{"formula": "YP", "sg": "Fm-3m", "case": "(001) surface, 8.4 Å film", "xc": "r2SCAN", "surface energy [J m-2]": 0.8}
{"formula": "c-BN(110)", "case": "10.2 Å thick film", "xc": "PBEsol", "surface energy [J m-2]": 3.2}
{"formula": "Cd2ZnS2Se(100)", "sg": "No. 119", "case": "8.1 Å thick film", "xc": "PBEsol", "surface energy [J m-2]": 0.4}
{"formula": "TiMoN2", "sg": "P-3m1", "case": "(10-10) surface, 7.4 Å film", "xc": "PET-OMat-S (machine-learned potential)", "surface energy [J m-2]": 1.7}
{"formula": "HfSiC2", "sg": "R3m", "case": "(11-20) surface, 6.6 Å film", "xc": "PBEsol", "remark": "doubtful: the cell, or its vacuum, may be too small for this result", "surface energy [J m-2]": 1.7}
{"formula": "PtSn4(001)", "sg": "No. 68", "case": "6.5 Å thick film", "xc": "PET-OMAD-S (machine-learned potential)", "surface energy [J m-2]": 0.8}
{"formula": "CoNiGeSi(010)", "sg": "No. 11", "case": "8.1 Å thick film", "xc": "PBEsol", "surface energy [J m-2]": 2.1}
{"formula": "ThCd2(11-20)", "sg": "No. 191", "case": "7.5 Å thick film", "xc": "PBEsol", "surface energy [J m-2]": 1.1}
{"formula": "ordered Al0.5In0.5N(11-20)", "sg": "No. 166", "case": "9.2 Å thick film", "xc": "LDA", "surface energy [J m-2]": 2.1}
{"formula": "Y2C electride(11-20)", "case": "7.2 Å thick film", "xc": "PET-OMAD-S (machine-learned potential)", "surface energy [J m-2]": 1.1}
{"formula": "Cd2Hg2SeTe3(11-20)", "sg": "No. 160", "case": "11.6 Å thick film", "xc": "PET-OMAD-S (machine-learned potential)", "surface energy [J m-2]": 0.2}
{"formula": "Li2ZrN2(10-11)", "sg": "No. 164", "case": "10.0 Å thick film", "xc": "revPBE", "remark": "doubtful: it includes the strain energy of another functional's geometry", "surface energy [J m-2]": 1.9}
{"formula": "L12 ZrIr3(111)", "sg": "No. 221", "case": "4.6 Å thick film", "xc": "PBE", "surface energy [J m-2]": 2.2}
{"formula": "Sn3C2Ge", "sg": "P3m1", "case": "(11-20) surface, 5.7 Å film", "xc": "PBE", "remark": "doubtful: it includes the strain energy of another functional's geometry", "surface energy [J m-2]": 0.3}
{"formula": "B-type Y2O3(100)", "case": "18.2 Å thick film", "observed": "Y2O3 (monoclinic, C2/m): mean surface energy = 2.78 J/m² (surface enthalpy)", "xc": "PBE", "remark": "doubtful: it includes the strain energy of another functional's geometry", "surface energy [J m-2]": 1.2}
{"formula": "rock-salt InN(001)", "case": "13.9 Å thick film", "xc": "r2SCAN", "remark": "doubtful: it includes the strain energy of another functional's geometry", "surface energy [J m-2]": 1.0}